Simulation summary

Task: estimate the PBEsol on r2SCAN geometries result for vacancy-mediated Co diffusion in orthorhombic TiSi in Pnma, orthorhombic (on Si's site, paired with a vacancy of Si, axes b < c < a, rich limits set by the pure elements or spontaneous vacancies, ignoring other compounds) (remark: the same calculation in r2SCAN missed its lab check; diffusion in real samples may be far faster).
Answer: activation energy for diffusion including vacancy formation in the titanium-rich limit 3.77 eV and activation energy for diffusion including vacancy formation in the silicon-rich limit 5.47 eV

Q: What does optB86b-vdW on r2SCAN geometries give for vacancy-mediated Pt diffusion in orthorhombic IrSi in Pnma, orthorhombic (on Si's site, paired with a vacancy of Si, axes b < a < c, rich limits set by the pure elements or spontaneous vacancies, ignoring other compounds) (remark: the same calculation in r2SCAN missed its lab check; an upper bound; diffusion in real samples may be far faster)?
A: The activation energy for diffusion including vacancy formation in the iridium-rich limit is 2.48 eV and the activation energy for diffusion including vacancy formation in the silicon-rich limit is 3.77 eV.

Task: estimate the RPBE on r2SCAN geometries result for vacancy-mediated Be diffusion in hexagonal ZrB2 in P6/mmm, hexagonal (on Zr's site, paired with a vacancy of Zr, rich limits set by the pure elements or spontaneous vacancies, ignoring other compounds) (remark: the same calculation in r2SCAN missed its lab check; may not be converged with the cell's size; an upper bound; diffusion in real samples may be far faster).
Answer: activation energy for diffusion including vacancy formation in the zirconium-rich limit 9.16 eV and activation energy for diffusion including vacancy formation in the boron-rich limit 6.17 eV

Task: estimate the PBEsol on r2SCAN geometries result for Si migration by the vacancy mechanism in V2N in P-31m (on V's site, paired with a vacancy of V, rich limits set by the pure elements or spontaneous vacancies, ignoring other compounds) (remark: the same calculation in r2SCAN missed its lab check; diffusion in real samples may be far faster).
Answer: activation energy for diffusion including vacancy formation in the vanadium-rich limit 5.14 eV and activation energy for diffusion including vacancy formation in the nitrogen-rich limit 3.45 eV

Task: estimate the RPBE on r2SCAN geometries result for vacancy-mediated Zr diffusion in tetragonal MoSi2 in I4/mmm, tetragonal (on Mo's site, paired with a vacancy of Mo, rich limits set by the pure elements or spontaneous vacancies, ignoring other compounds) (remark: the same calculation in r2SCAN missed its lab check; may not be converged with the cell's size; an upper bound; diffusion in real samples may be far faster).
Answer: activation energy for diffusion including vacancy formation in the molybdenum-rich limit 9.13 eV and activation energy for diffusion including vacancy formation in the silicon-rich limit 7.75 eV

Task: estimate the PBEsol on r2SCAN geometries result for vacancy-mediated Ti diffusion in cubic AlRh in Pm-3m, cubic (on Rh's site, paired with a vacancy of Rh, rich limits set by the pure elements or spontaneous vacancies, ignoring other compounds) (remark: the same calculation in r2SCAN missed its lab check; an upper bound; diffusion in real samples may be far faster).
Answer: activation energy for diffusion including vacancy formation in the rhodium-rich limit 5.41 eV and activation energy for diffusion including vacancy formation in the aluminum-rich limit 3.48 eV

Q: What does optB86b-vdW on r2SCAN geometries give for vacancy-mediated Au diffusion in cubic TiRu in Pm-3m, cubic (on Ru's site, paired with a vacancy of Ru, rich limits set by the pure elements or spontaneous vacancies, ignoring other compounds) (remark: the same calculation in r2SCAN missed its lab check; an upper bound; diffusion in real samples may be far faster)?
A: The activation energy for diffusion including vacancy formation in the ruthenium-rich limit is 6.34 eV and the activation energy for diffusion including vacancy formation in the titanium-rich limit is 4.81 eV.

Task: estimate the optB86b-vdW on r2SCAN geometries result for vacancy-mediated Fe diffusion in hexagonal Os in P63/mmc, hexagonal (on Os's site, paired with a vacancy of Os) (remark: the same calculation in r2SCAN missed its lab check on differences between solutes).
Answer: intrinsic diffusion activation energy (equilibrium vacancies) 6.04 eV and diffusion activation energy at constant vacancy concentration 2.74 eV